- 4H-SiC (P63mc) with N on 2.78% of the C sites (1.3×10²¹ cm⁻³), periodic array of neutral dopants, site beside 4 Si (hexagonal), at the undoped r2SCAN lattice, site symmetry 3m, no spin-orbit coupling: TASK on r2SCAN geometries (remark: the same calculation in HSE06 missed its lab check; another form is close in energy, and other methods may prefer it) calculated ΔE_g on doping (host-like band edges) -0.002 eV
- Si (Fd-3m) with Sn on 0.781% of the Si sites (3.9×10²⁰ cm⁻³), periodic array of neutral dopants, at the undoped r2SCAN lattice, no spin-orbit coupling: LAK on r2SCAN geometries (remark: the same calculation in HSE06 missed its lab check) calculated ΔE_g on doping (host-like band edges) -0.024 eV